Computed values

Task: estimate the PBE0-D3(BJ)/SMD//B3LYP-D4 result for the aqueous cleavage of the Al-N bond of Al(OH)2(H2O)-NH2 (a cluster model of AlN) by water (3 further explicit waters, in pure water, hydrolysis) (remark: this method missed its lab check; the change with temperature is unreliable; the metal has fewer neighbors than in many solids, so may react far more easily than its film; the metal may hold too few waters; ωB97M-V's barriers on metals are below measured ones).
Answer: log10 of the Eyring rate constant per bond (s⁻¹) in pure water at 80 °C 6.9 and log10 of the Eyring rate constant per bond (s⁻¹) in pure water at 160 °C 6.6

Q: What does PBE0-D3(BJ)/SMD//B3LYP-D4 give for H3PO4-mediated Ga–P bond scission in the GaP model cluster Ga(OH)2(H2O)-PH2 in water (microsolvated by 4 extra waters, 1 mol/L etchant, metal binds the entering ligand first) (remark: this method missed its lab check; the change with temperature is unreliable; the metal has fewer neighbors than in many solids, so may react far more easily than its film; the metal may hold too few waters; ωB97M-V's barriers on metals are below measured ones)?
A: The log10 of the Eyring rate constant per bond (s⁻¹) at 80 °C and 1 M etchant is 3.6 and the log10 of the Eyring rate constant per bond (s⁻¹) at 160 °C and 1 M etchant is 5.3.

Q: What does r2SCAN-D4/SMD//B3LYP-D4 give for HBr-mediated Zn–S bond scission in the ZnS model cluster Zn(OH)(H2O)2-SH in water (explicit solvation by 3 extra waters, 1 molar etchant in preassociated form, direct channel, not via an adduct) (remark: this method missed its lab check; the change with temperature is unreliable; the metal has fewer neighbors than in many solids, so may react far more easily than its film; the metal may hold too few waters; ωB97M-V's barriers on metals are below measured ones)?
A: The base-10 logarithm of the per-bond Eyring rate in s⁻¹ at 80 °C and a pre-associated etchant concentration of 1 mol L⁻¹ is 3.7.

Q: What does ωB97M-V/C-PCM//B3LYP-D4 give for NH3-promoted Si–O hydrolysis in water of Si(OSiH3)(CH3)2-OSiH3 (a cluster model of low-k organosilicate glass) (plus 3 explicit H2O, etchant conc. 1 M, proceeding associatively) (remark: this method missed its lab check; the change with temperature is unreliable)?
A: The log10 of the Eyring rate constant per bond (s⁻¹) at 80 °C and 1 M etchant is -2.6.

Q: What does PBE0-D3(BJ)/SMD//B3LYP-D4 give for aqueous-phase silicon–oxygen bond scission by OH⁻ in silicon oxynitride modeled as the Si(OH)3-OSi(NH2)3 cluster (plus 3 explicit H2O, etchant conc. 1 M, proceeding associatively) (remark: this method missed its lab check; the change with temperature is unreliable)?
A: The log10 of the Eyring rate constant per bond (s⁻¹) at 80 °C and 1 M etchant is 3.3.

Task: estimate the LC-ωPBE-D3(BJ)/SMD//B3LYP-D4 result for the wet-chemical step in which aqueous HF2⁻ breaks the Si-Cl bond on post-halogen-etch silicon (modeled as the cluster Si(SiH3)3-Cl) (plus 6 explicit H2O, etchant conc. 1 M, proceeding associatively) (remark: this method missed its lab check; the change with temperature is unreliable; rough, as its top isn't a saddle).
Answer: log10 of the Eyring rate constant per bond (s⁻¹) at 80 °C and 1 M etchant 4.7

Task: estimate the ωB97M-V/C-PCM//B3LYP-D4 result for the Sn-O bond-breaking step in wet etching of a tin-oxo resist by aqueous HF (cluster model Sn(CH3)(OH)2-OSn(OH)2CH3) (microsolvated by 3 extra waters, 1 mol/L etchant, metal binds the entering ligand first) (remark: this method missed its lab check; the change with temperature is unreliable; the metal has fewer neighbors than in many solids, so may react far more easily than its film; the metal may hold too few waters; ωB97M-V's barriers on metals are below measured ones; forms with a further bridge, which can be much lower, were left out).
Answer: log10 of the Eyring rate constant per bond (s⁻¹) at 80 °C and 1 M etchant 8.7

Task: estimate the LC-ωPBE-D3(BJ)/SMD//B3LYP-D4 result for the aqueous cleavage of the Si-O bond of Si(CH3)(OH)2-OH (a cluster model of a low-k organosilicate) by OH⁻ (plus 3 explicit H2O, etchant conc. 1 M, proceeding associatively) (remark: this method missed its lab check; the change with temperature is unreliable).
Answer: log10 of the Eyring rate constant per bond (s⁻¹) at 80 °C and 1 M etchant 2.7

Task: estimate the DLPNO-CCSD(T)/CBS//B3LYP-D4 plus ωB97M-V/SMD solvation result for the aqueous cleavage of the Si-O bond of Si(OH)F2-OH by F⁻ with NH4⁺ (3 additional explicit water molecules, 1 M preassociated etchant, associative pathway) (remark: this method missed its lab check; the change with temperature is unreliable).
Answer: base-10 logarithm of the per-bond Eyring rate in s⁻¹ at 80 °C and a pre-associated etchant concentration of 1 mol L⁻¹ 4.2

Q: What does ωB97M-V/C-PCM//B3LYP-D4 give for the aqueous oxidation of the Si-H bond of SiH2(CH3)-H (a cluster model of hydrogen-rich SiC or SiCO) by HO2⁻ (3 additional explicit water molecules, 1 M etchant, stepwise oxidation) (remark: this method missed its lab check; the change with temperature is unreliable)?
A: The log10 of the Eyring rate constant per bond (s⁻¹) at 80 °C and 1 M etchant is -0.4.

Q: What does r2SCAN-D4/SMD//B3LYP-D4 give for the Si(SiH3)3–Cl + NH3 reaction in water (Si–Cl cleavage, cluster model of Si following a halogen etch) (plus 3 explicit H2O, etchant conc. 1 M, proceeding associatively) (remark: this method missed its lab check; the change with temperature is unreliable; rough, as its top isn't a saddle)?
A: The log10 of the Eyring rate constant per bond (s⁻¹) at 80 °C and 1 M etchant is 4.8.

Task: estimate the PBE0-D3(BJ)/SMD//B3LYP-D4 result for cleavage of the Si–N bond of the Si(NH2)2-NH unit of cyclic Si(NH2)2NH(SiH2NH)3, a cluster model of Si3N4, by F⁻ in aqueous solution (plus 3 explicit H2O, etchant conc. 1 M, proceeding associatively) (remark: this method missed its lab check; the change with temperature is unreliable; ωB97M-V's Si-N barriers are far below those from measured etch rates).
Answer: log10 of the Eyring rate constant per bond (s⁻¹) at 80 °C and 1 M etchant -1.6